lithium chromium selenide LiCrSe$_2$ in Fd$\bar{3}$m by r²SCAN => CBM spin splitting 0.47 eV